Simulation summary

At the DFT-PBEsol level, LiK2F6 (#189) (remark: doubtful: a missing or small moment may come from starting with too little spin, or none) shows a density of states within about 0.2 eV of the Fermi level of 1.864 states/eV per atom. According to DFT-PBEsol, Zr3SnN (#63) has a density of states within about 0.2 eV of the Fermi level of 0.470 states/eV per atom, a shear modulus (Hill average) of 70.33 GPa, a Young's modulus (Hill average) of 181.9 GPa, a Poisson's ratio (Hill average) of 0.293, a longitudinal speed of sound in a polycrystal of 5.644 km/s and a transverse speed of sound in a polycrystal of 3.054 km/s. According to DFT-PBEsol, Nb2V2C3 (C2/m) has a density of states within about 0.2 eV of the Fermi level of 0.518 states/eV per atom, a shear modulus (Hill average) of 147.5 GPa, a Young's modulus (Hill average) of 367.4 GPa, a Poisson's ratio (Hill average) of 0.245, a longitudinal speed of sound in a polycrystal of 7.975 km/s and a transverse speed of sound in a polycrystal of 4.634 km/s. At the DFT-r2SCAN level, theta-Ni2Si (#194) shows a density of states within about 0.2 eV of the Fermi level of 0.537 states/eV per atom. At the DFT-PBEsol level, Fe5PtPd4 (#65) shows a density of states within about 0.2 eV of the Fermi level of 0.638 states/eV per atom, a spin polarisation near the Fermi level of -52.35 % and a largest spin moment on one atom of 2.892 μB. According to DFT-r2SCAN, Cr3Al2C2 (#65) (fixed Cr3Al2B2 cell) has a density of states within about 0.2 eV of the Fermi level of 0.476 states/eV per atom, a spin polarisation near the Fermi level of -16.75 % and a largest spin moment on one atom of 2.360 μB. According to BEEF-vdW, Ti3Au5 (P4/mmm) has a density of states within about 0.2 eV of the Fermi level of 0.816 states/eV per atom, a spin polarisation near the Fermi level of 24.52 % and a largest spin moment on one atom of 0.604 μB. At the vdW-DF3-opt1 level, YIrSi3 (#107) shows a density of states within about 0.2 eV of the Fermi level of 0.293 states/eV per atom. According to DFT-PBEsol, Zr6C (P-31m) has a density of states within about 0.2 eV of the Fermi level of 0.962 states/eV per atom, a shear modulus (Hill average) of 47.85 GPa, a Young's modulus (Hill average) of 124.9 GPa, an elastic constant C11 of 177.9 GPa, an elastic constant C12 of 69.62 GPa and an elastic constant C13 of 73.48 GPa. At the rev-vdW-DF2 level, NbMo2Te6 (#12) shows a density of states within about 0.2 eV of the Fermi level of 0.324 states/eV per atom. At the OFR2 level, HfPo (#216) shows a density of states within about 0.2 eV of the Fermi level of 1.946 states/eV per atom and an energy relative to the NiAs type structure of 835.6 meV/atom. At the DFT-PBEsol level, NbO (#221) (-1.5% [111] uniaxial strain) shows a density of states within about 0.2 eV of the Fermi level of 0.377 states/eV per atom, an energy relative to the unstrained cell of 2.680 meV/atom and a uniaxial stress, positive in tension of -4.664 GPa. At the DFT (LDA) level, Zr5Si4 (R-3m) shows a density of states within about 0.2 eV of the Fermi level of 0.356 states/eV per atom. According to DFT-r2SCAN, CaYSe2 (#166) (+4.5% equibiaxial strain in (0001), other strain components zero) has a density of states within about 0.2 eV of the Fermi level of 0.436 states/eV per atom, a mean Fermi velocity of 5.522 10⁵ m/s, an energy relative to the unstrained cell of 42.89 meV/atom and a mean in-plane stress, positive in tension of 5.659 GPa. At the DFT (LDA) level, Ba2Ag4Sn3Bi (#115) shows a density of states within about 0.2 eV of the Fermi level of 0.447 states/eV per atom. According to WC, Nb2Fe3Al (#123) has a density of states within about 0.2 eV of the Fermi level of 0.705 states/eV per atom, a spin polarisation near the Fermi level of 61.66 %, a largest spin moment on one atom of 1.107 μB, a magnetocrystalline anisotropy (positive for an easy axis) of 0.004 meV/atom, a magnetocrystalline anisotropy per volume (positive for an easy axis) of 0.047 MJ/m³ and an orbital moment of the most magnetic element of 0.010 μB. According to DFT-HSE06, Ti4O5 (#87) (+2% [001] uniaxial strain) has a density of states within about 0.2 eV of the Fermi level of 0.253 states/eV per atom, an energy relative to the unstrained cell of 5.318 meV/atom and a uniaxial stress, positive in tension of 8.473 GPa. According to DFT-PBEsol, AgAuGaBO4 (#82) has a density of states within about 0.2 eV of the Fermi level of 0.383 states/eV per atom. According to DFT-HSE06, UNi2P2 (I4/mmm) has a density of states within about 0.2 eV of the Fermi level of 0.335 states/eV per atom, a spin polarisation near the Fermi level of 17.89 % and a largest spin moment on one atom of 2.018 μB. At the DFT (LDA) level, Cr4CoNiB4 (#47) shows a density of states within about 0.2 eV of the Fermi level of 0.679 states/eV per atom. According to DFT-r2SCAN, Pd5Ag (#123) has a density of states within about 0.2 eV of the Fermi level of 1.611 states/eV per atom. At the DFT-r2SCAN level, Hg2Li2SrP2 (R-3m) shows a density of states within about 0.2 eV of the Fermi level of 0.557 states/eV per atom. According to DFT-PBEsol, BaPd2 (#191) has a density of states within about 0.2 eV of the Fermi level of 0.225 states/eV per atom, a shear modulus (Hill average) of 23.04 GPa, a Young's modulus (Hill average) of 61.70 GPa, an elastic constant C11 of 124.4 GPa, an elastic constant C12 of 77.71 GPa and an elastic constant C13 of 34.95 GPa. At the HSEsol level, Mg2Ni3As (R-3m) shows a density of states within about 0.2 eV of the Fermi level of 0.363 states/eV per atom.